Crystal	Case	Method	Remark	Result
amorphous Si3N4 with 4.3 NH2 and 4.3 NH per nm²	reaction N-H* + WOCl4 → N-WOCl3* + HCl, 1.16 nm² cell, gas at 10 Pa	transition-state theory on rev-vdW-DF2//r2SCAN+rVV10	not checked against measurements; its edge-sharing tetrahedra may be unusually reactive; one patch of a glass that a learned potential made; the slab has a lower form	E_a,des of the gaseous product at 250 °C (Arrhenius) 0.20 eV; 250 °C desorption rate constant of the gaseous product, as log10(k/s⁻¹) 12.6
amorphous Al2O3 with 7.2 OH per nm²	reaction O-H* + ZnEt2 → O-ZnEt* + C2H6 (ZnEt2 = diethylzinc), 1.11 nm² cell, gas at 10 Pa	transition-state theory on r2SCAN+rVV10	not checked against measurements; one patch of a glass that a learned potential made; the slab has a lower form	E_a,des of the gaseous product at 250 °C (Arrhenius) 0.22 eV; log10 of the prefactor of desorption of the gaseous product in s⁻¹ at 250 °C 14.9; 250 °C desorption rate constant of the gaseous product, as log10(k/s⁻¹) 12.8
OH-terminated amorphous SiO2 (4.1 OH nm⁻²)	reaction [C2H3O2]* + Zr(NMe2)4 → NMe2* + [C2H3O2]Zr(NMe2)3 (Zr(NMe2)4 = tetrakis(dimethylamido)zirconium) at a full inhibitor layer of acetic acid (bound by AcOH + OH* → C2H3O2* + H2O; 3.4 per nm²), 1.45 nm² surface unit cell, gas-phase pressure of 10 Pa	transition-state theory on optB88-vdW//r2SCAN+rVV10	not checked against measurements; one patch of a glass that a learned potential made; the slab has a lower form; with estimated vibrations	E_a,des of the gaseous product at 250 °C (Arrhenius) 1.15 eV; 250 °C desorption rate constant of the gaseous product, as log10(k/s⁻¹) 10.1
amorphous HfO2 with 6.7 OH per nm²	reaction OH* + BuCCH → C6H9* + H2O (BuCCH = 1-hexyne), 1.19 nm² cell, gas at 10 Pa	transition-state theory on rev-vdW-DF2//r2SCAN+rVV10	not checked against measurements; one patch of a glass that a learned potential made	E_a,des of the gaseous product at 250 °C (Arrhenius) 0.69 eV; 250 °C desorption rate constant of the gaseous product, as log10(k/s⁻¹) 10.0
OH-terminated amorphous TiO2 (4.1 OH nm⁻²)	reaction C2H3O2* + H2 → AcOH + H* at a full inhibitor layer of acetic acid (bound by AcOH + OH* → C2H3O2* + H2O; 4.1 per nm²), 1.46 nm² surface unit cell, gas-phase pressure of 10 Pa	transition-state theory on ωB97M-V//r2SCAN+rVV10	r2SCAN+rVV10 missed its lab check on layers' densities and losses; one patch of a glass that a learned potential made	E_a,des of the gaseous product at 250 °C (Arrhenius) 0.94 eV; 250 °C desorption rate constant of the gaseous product, as log10(k/s⁻¹) 9.2